We ran r²SCAN on Sc2RuSi2 [C2/m] and found that its square root of the per-axis mean-square displacement (MSD) of Sc at 0 K is 0.046 Å, its square root of the per-axis mean-square displacement (MSD) of Ru at 0 K is 0.033 Å and its square root of the per-axis mean-square displacement (MSD) of Si at 0 K is 0.047 Å.